Q: What does HSE06 hybrid DFT give for Ni3O9Sr4 (space group P321, No. 150)?
A: The calculated min. direct gap is 2.85 eV.